Computed values

[LDA] YSc3S6 (Cm) (remark: doubtful: it includes the strain energy of another functional's geometry): E_mix (ref. Sc2S3 and Y2S3, both P-3m1) = 14.41 meV/atom